Task: estimate the r2SCANh result for CsCa8Ga9Ta2Si6TeO42 (space group P1).
Answer: density 4.61 g/cm3 and formation energy ΔEcp relative to the most competing phases 26 meV atom⁻¹

Task: estimate the r2SCAN result for HfZr3O8 (space group P1).
Answer: density 7.09 g/cm3, formation energy ΔEcp relative to the most competing phases 18 meV atom⁻¹ and cohesive energy Ec 7.59 eV per atom

Task: estimate the r2SCAN result for KPb5ScO12 (space group C2/m).
Answer: density 7.15 g/cm3, formation energy ΔEcp relative to the most competing phases 19 meV atom⁻¹ and cohesive energy Ec 4.21 eV per atom

Task: estimate the r2SCAN result for CrHf2N4 (space group Pnma).
Answer: density 10.63 g/cm3, formation energy ΔEcp relative to the most competing phases 151 meV atom⁻¹, cohesive energy Ec 6.40 eV per atom and total DOS at the Fermi energy 0.22 per eV per atom